Compound & Symmetry & System & Method & Mean distance to the nearest neighbour [Å] & Mean distance from the Ta site to its 12 nearest neighbours [Å] \\
\hline
orthorhombic IrNiRhTa & Pmmm, no. 47 & at the lattice parameters of HfIrRhNi & r2SCAN meta-GGA & 2.709 & 2.732 \\